| Crystal | Space group | Case | Method | Remark | Result |
|---|---|---|---|---|---|
| (2×1)-reconstructed Ge(100) surface with one Ge–OH and one Ge–H per dimer, all Ge–OH on the same side of the row | - | surface Ge atom (bonded to H and 2 Ge, and to N of the adsorbate; 1.7 Å below the adsorbate-free surface's top heavy atom) beside reacted NF3 (split into F2N (on Ge) and F (on Ge)), coverage 0.78 per nm² | PBEsol ΔSCF on r2SCAN+rVV10 geometries | a 3p hole stands in for the 3d one; other products may be lower | BE(Ge 3d5/2) relative to E_vac of the surface prior to adsorption (single-line experimental calibration) 34.59 eV; EB(Ge 3d5/2) − EB(substrate Ge 3d5/2) 0.72 eV |
| layer of adsorbed CH3C on aluminum-terminated Ni2Al3 (10-11) | - | 1.21 nm² cell | r2SCAN+rVV10//rev-vdW-DF2 | not checked against measurements; the surface itself rearranges; a forced packing, past saturation | average formation energy per adsorbed species at 9.9 per square nanometre, relative to CH4 and H2 in the gas phase 2.55 eV |
| clean Cu(111) | - | Al atom (bonded to 3 H and N, and to 3 Cu of the surface) of intact adsorbed AlH3(NMe3), coverage 1.14 per nm² | RPBE ΔSCF on r2SCAN+rVV10 geometries | its lab check passed, but had no case like this; its calibration, in a metal, may not carry over; at best metastable, as a reacted form is lower | Al 2p3/2 BE (vs. EF, one-point calibration to experiment) 73.33 eV |
| clean β-Si3N4(0001) surface | - | Hf atom (in C11H22HfN3; bonded to 3 N and 5 C, and to N of the surface) of reacted HfCp(NMe2)3 (split into C11H22HfN3 (on N and Si) and H (on N)), coverage 0.67 per nm² | PBEsol ΔSCF on r2SCAN+rVV10 geometries | its lab check passed, but had no case like this; the surface is metastable, as it has a lower form; its calibration, in a metal, may not carry over; other products may be lower; less sure for a transition metal in a compound | BE(Hf 4f7/2) relative to E_vac of the surface prior to adsorption (single-line experimental calibration) 21.84 eV |
| amorphous ternary oxide containing indium and gallium in a mole ratio of 2 to 1 | - | O atom (neighbours In at 2.00 Å (which has 5 O), In at 2.09 Å (5 O), In at 2.13 Å (6 O)), defect-free, quenched sample 7 | HSE06 ΔSCF on r2SCAN geometries | not checked against measurements; a learned potential made the glass | XPS chemical shift ΔEb of the O 1s level relative to its mean in the defect-free film -0.56 eV |
| bare θ-TaN(0001), ending in Ta | - | C atom (in C4H12NSi; bonded to 3 H and Si) of reacted SiMe3(NMe2) (split into C4H12NSi (on Ta), CH2 (on Ta) and H (on Ta)), coverage 1.12 per nm² | r2SCAN+rVV10 | the surface is metastable, as it has a lower form; other products may be lower | length of the shortest carbon–hydrogen bond 1.09 Å; C-H bond length (max) 1.10 Å; r(C-Si) 1.90 Å; height z (z = 0 at the top heavy atom of the adsorbate-free surface) 3.5 Å |
| hydroxylated β-Ga2O3(010) (5.8 terminal OH/nm², 5.8 bridging OH/nm²) | - | surface O atom (bonded to 2 Ga, and to Ga of the adsorbate; 1.7 Å below the adsorbate-free surface's top heavy atom; one of 2 alike) beside the adsorbed product of the step O-H* + O-GaEt2* → (O)2GaEt* + C2H6 (earlier: GaEt3 binds at O-H and loses Et as C2H6), coverage 0.73 per nm² | r2SCAN ΔSCF on r2SCAN+rVV10 geometries | its lab check passed, but had no case like this; the product may have lower forms | BE(O 1s) relative to E_vac of the surface prior to adsorption (single-line experimental calibration) 535.61 eV; EB(O 1s) − EB(substrate O 1s) -0.12 eV; ΔBE_initial(O 1s) vs. substrate peak -0.13 eV; O 1s XPS shift due to final-state effects, measured from the substrate's own peak 0.01 eV |
| platinum | Fm-3m, No. 225 | open step edge parallel to [11-2] between (111) terraces, unreconstructed, one layer high, from the vicinal (132) surface with terraces 5.5 Å wide | RPBE on rescaled PBEsol geometries | the same calculation in r2SCAN+rVV10 missed its lab check | step energy per repeat unit along the edge 656 meV; step energy per unit length 134.2 meV/Å |
| amorphous SiO2 surface model (OH coverage = 4.1 nm⁻²) | - | band of the rock of CH3 bonded to O (6 modes per cell) at the reacting site after the step O-H* + Si(nPr)(OMe)3 → O-Si(OMe)3* + C3H8, 1.5 nm² cell | r2SCAN+rVV10 | such values missed their lab check in r2SCAN+rVV10; one small patch, and a learned potential made the glass; the product may have lower forms | mean harmonic wavenumber weighted by IR intensity 1202 cm^-1; ν̃_harm with H replaced by ²H 927 cm^-1 |
| 2H-aluminium nitride | - | nitrogen-site oxygen complexed with aluminum-site scandium, in its lowest form at each charge | r2SCAN meta-GGA | not checked against measurements | relaxation volume in charge state 0 7.6 Å^3; slope of the defect formation energy versus biaxial strain in the (001) plane (tensile positive) for charge state 0 -171 meV/%; strain derivative of the defect formation energy for uniaxial stress along [100] (tensile strain positive), charge state 0, minimum over defect orientations -68 meV/%; dE_f/dε for uniaxial stress ∥ [100] (ε > 0 in tension, q = 0, max. over orientations) -54 meV/% |
| amorphous oxide with a metal composition of In:Ga:Zn = 1:3:6 | - | Zn atom (bonded to 4 O; 2.62 Å from the defect) at an O vacancy holding two H (charge +2; as one H on metal and a hydroxyl; the missing O was bonded to 4 Zn; nearest metals Zn at 1.8 Å, Zn at 2.1 Å, Zn at 2.7 Å, Zn at 2.9 Å and Ga at 3.5 Å) | r2SCAN meta-GGA | such values missed their lab check; a learned potential made the glass | ⁶⁷Zn quadrupole coupling constant (C_Q) -37.0 MHz; quadrupolar asymmetry parameter ηQ 0.32 |
| transition state of the gas-phase ligand exchange InCl3 + Si(CH3)3(N(CH3)2) → In(N(CH3)2)Cl2 + SiCl(CH3)3 | - | singlet path | ωB97X-D3(BJ) | - | breaking In–Cl bond length 2.50 Å; MBO(In–Cl) for the breaking bond 0.47; breaking Si–N bond length 2.39 Å; MBO(Si–N) for the breaking bond 0.34; interatomic distance R(In-N) of the incipient bond 2.09 Å; MBO(In···N) for the bond being formed 0.65 |
| acetylacetone (enol) adsorbed on hydroxylated monoclinic ZrO2(001), with 7.5 bridging OH per nm² | - | coverage 0.93 per nm², reacted: split into C5H7O2 (on Zr) and H (on O), 1 O-H bond opened | ωB97M-V//r2SCAN+rVV10 | not checked against measurements; other products may be lower | adsorption energy of the reacted state relative to the gas-phase molecule (negative if exothermic) -1.40 eV |
| zinc blende gallium monoarsenide | - | arsenic-site oxygen complexed with the gallium vacancy, charge -2, C3v symmetry | HSE06 at r2SCAN's lattice | the cell may be too small | average distance between the defect O and its 3 neighbouring Ga atoms in a supercell of 64 lattice sites sampled at a single k-point 2.010 Å |
| am-Al2O3 with a surface OH concentration of 7.2 per nm² | - | O atom (bonded to C and Ti; one of 2 alike) of intact adsorbed Ti(OiPr)4, coverage 0.45 per nm² | HSE06 ΔSCF on r2SCAN+rVV10 geometries | its lab check passed, but had no case like this; one small patch, and a learned potential made the glass; the surface is metastable, as it has a lower form; a bond of the surface opens | BE(O 1s) relative to E_vac of the surface prior to adsorption (single-line experimental calibration) 536.73 eV; EB(O 1s) − EB(substrate O 1s) 0.74 eV |
| transition state for O penetration into the Si-terminated ZrSi2(021) surface | - | axes c < a < b, the most weakly bound atom of an adsorbed layer of 9.8 O atoms/nm² (6 per cell), with the others left on the surface, between its most stable site up to 2.58 Å deep and that 2.58 to 5.16 Å deep | rev-vdW-DF2 | - | frozen-host vibration frequency of the oxygen atom for the softer of its two modes transverse to the path 362 cm^-1; upper transverse-mode frequency of oxygen in the rigid-lattice approximation 533 cm^-1 |